Simulation summary

Task: estimate the r²SCAN result for the (11-20) surface of Ti6NO2 (P-31m) (5.1 Å film).
Answer: electron work function 3.44 eV